First-principles data

When solid Ga2(C10H22N2O2)(iPr)4 (C10H22N2O2 has SMILES CC(C)(C)N([O-])CCN([O-])C(C)(C)C) (4 formula units per primitive cell of the P21/c molecular crystal) is calculated with rev-vdW-DF2, the average gallium–oxygen bond length is 1.948 Å, the average gallium–carbon bond length is 2.015 Å, the average gallium–nitrogen bond length is 2.122 Å, the shortest C···H contact between neighbouring molecules is 2.64 Å, the closest intermolecular H···H contact is 2.17 Å and the closest intermolecular C···C contact is 3.32 Å.
We ran rev-vdW-DF2 on solid Ga(C5H7O3)3 (C5H7O3 has SMILES COC(=O)C=C(C)[O-]) (molecular crystal, space group P-1, Z = 2 in the primitive cell, hypothetical structure based on the Al analogue) and found that its average gallium–oxygen bond length is 1.979 Å, its shortest O···H contact between neighbouring molecules is 2.37 Å, its closest intermolecular H···H contact is 2.28 Å, its shortest C···H contact between neighbouring molecules is 2.87 Å and its shortest Ga···C contact between neighbouring molecules is 4.36 Å.
When solid Ga(C11H13N2O)(Me)2 (C11H13N2O has SMILES CC([O-])=CC(C)=NCc1ccccn1) (molecular crystal, space group Pnma, 4 formula units per primitive cell, hypothetical packing copied from the Al analogue) is calculated with rev-vdW-DF2, the average gallium–oxygen bond length is 2.094 Å, the average gallium–nitrogen bond length is 2.162 Å, the average gallium–carbon bond length is 1.985 Å, the shortest C···H contact between neighbouring molecules is 2.41 Å, the closest intermolecular H···H contact is 2.15 Å and the shortest O···H contact between neighbouring molecules is 2.56 Å.
When solid Ga2(mmp)2(Me)4 (molecular crystal, space group P21/c, Z = 2 in the primitive cell, hypothetical structure based on the In analogue) is calculated with rev-vdW-DF2, the average gallium–oxygen bond length is 2.003 Å, the average gallium–carbon bond length is 1.977 Å, the shortest C···H contact between neighbouring molecules is 2.76 Å, the closest intermolecular H···H contact is 2.26 Å, the shortest O···H contact between neighbouring molecules is 2.65 Å and the shortest Ga···C contact between neighbouring molecules is 4.28 Å.